DFT results

According to HSE06 hybrid DFT, Cd₄MgZnS₆ (cadmium magnesium zinc sulfide) (space group P1) has a ΔE_mix vs. Cc Cd₂MgS₃ and Cc Cd₂ZnS₃ of 1.233 meV atom⁻¹.